First-principles data

When AuAg₂ (I4/mmm, No. 139) is calculated with r2SCAN+SOC, the DOS near EF (about ±0.4 eV) is 0.267 states/eV per atom.
We ran r²SCAN on Ca3Au2Ga7 (C2/m) and found that its DOS near EF (about ±0.4 eV) is 0.333 states/eV per atom.
We ran optB88-vdW on neutral V_Nb in TiNbZn₄ (F4̄3m, No. 216) (cell size N_atoms = 24) and found that its DOS near EF (about ±0.4 eV) is 0.812 states/eV per atom.
When Ba₂Au₃Sn₄Ge (P4̄m2, No. 115) is calculated with PBEsol, the DOS near EF (about ±0.4 eV) is 0.366 states/eV per atom.
When Ir_Pt in PtPdF₅ (C2/c, No. 15) (1 in every 4 substituted) is calculated with r2SCAN+rVV10 (remark: doubtful: the cells may be in different spin or electronic states, so their differences needn't come from the stated change), the DOS near EF (about ±0.4 eV) is 0.204 states/eV per atom.
When Ge_Si (next to 3 Ni and 6 Ti) in TiNiSi (P6̄2m, No. 189) (1 in every 9 substituted) is calculated with HSE06, the DOS near EF (about ±0.4 eV) is 0.377 states/eV per atom.
When neutral V_Rh in Mg₂NbRh₄In (P4/mmm, No. 123) (cell size N_atoms = 32) is calculated with SOGGA, the DOS near EF (about ±0.4 eV) is 0.397 states/eV per atom.
We ran r²SCAN on B_N in ordered Sc₁.₅Al₀.₅N (P6₃/mmc, No. 194) (1 in every 16 substituted) and found that its DOS near EF (about ±0.4 eV) is 0.351 states/eV per atom.
We ran MVS on Mo_Ti (site 3 of 3) in Ti₃W₃Al₂C₄ (P3m1, No. 156) (doped with 11.1% molybdenum) and found that its DOS near EF (about ±0.4 eV) is 0.419 states/eV per atom.
When CrCo₂Zn₂ (I4/mmm, No. 139) is calculated with r2SCAN+rVV10, the DOS near EF (about ±0.4 eV) is 0.673 states/eV per atom.
We ran HISS on PdAg3 (P63/mmc) and found that its DOS near EF (about ±0.4 eV) is 0.210 states/eV per atom.
When neutral V_Mn in Li₂MnZrSe₄ (P2/m, No. 10) (cell size N_atoms = 32) is calculated with PBEsol (remark: not the ground state), the DOS near EF (about ±0.4 eV) is 0.233 states/eV per atom, the degree of spin polarisation around EF is 61.28 %, the total spin moment per cell is 12.88 μB and the maximum spin magnetic moment on a single atom is 3.907 μB.
When TiCoPt₂Al₂ (Pm, No. 6) is calculated with r²SCAN, the DOS near EF (about ±0.4 eV) is 0.655 states/eV per atom.
When a neutral Se interstitial in ZrTi4Se10 (P-3m1) (45-atom cell) is calculated with r2SCAN+D3(BJ), the DOS near EF (about ±0.4 eV) is 0.284 states/eV per atom.
We ran LDA on SbAs₂Se₆ (C2/c, No. 15) and found that its DOS near EF (about ±0.4 eV) is 0.307 states/eV per atom.
We ran r2SCAN+SOC on ordered Sn₀.₅Ge₀.₂₅Si₀.₂₅ (Cm, No. 8) and found that its DOS near EF (about ±0.4 eV) is 0.048 states/eV per atom.